Calculated properties

| formula | space group | functional | average imaginary part of the interband relative permittivity (800–2500 nm) |
|---|---|---|---|
| Pt3Au3Te8 | R-3m | r2SCAN+rVV10 | 28 |
| RuIr6Cu | P4/mmm | DFT-r2SCAN | 105 |
| Sc3IrIn2 | Cmmm | DFT-r2SCAN | 36 |
| NbPd4Au | C2/m | DFT-r2SCAN | 47 |
| Mg5PdZn2 | I4/mcm | DFT-r2SCAN | 72 |
| Nb3Rh4Zn | Pmma | DFT-r2SCAN | 66 |
| Co2ZnGa2 | P4/mbm | DFT-r2SCAN | 23 |
| Nb4NiInC2 | P-6m2 | DFT-r2SCAN | 37 |
| NaCu4Sb2 | R-3m | DFT-r2SCAN | 6.7 |
| AcAg2Ge2 | I4/mmm | DFT-r2SCAN | 25 |
| TaCrGaC | P63mc | DFT-r2SCAN | 37 |
| Hf2PtN | Cmcm | DFT-r2SCAN | 31 |